Formula; Symmetry; Case; Theory; Result
PtInGaSe5; P-1, No. 2; treated as non-magnetic; r2SCAN+rVV10; "ρ_calc 6.90 g/cm3; crystal binding energy relative to isolated atoms 3.66 eV/atom"
Mg6Ni3Fe2O12; C2/m, No. 12; -; r2SCAN+U; "ρ_calc 4.72 g/cm3; E_compound − E_competing phases 19 meV per atom"
Nb2VMn3; P63/mmc, No. 194; -; DFT-r2SCAN; "ρ_calc 7.63 g/cm3; crystal binding energy relative to isolated atoms 4.62 eV/atom; Fermi-level density of states 0.788 per eV per atom"
AgV2O5; Pnma; -; r2SCAN+U; "ρ_calc 4.56 g/cm3; E_compound − E_competing phases 15 meV per atom"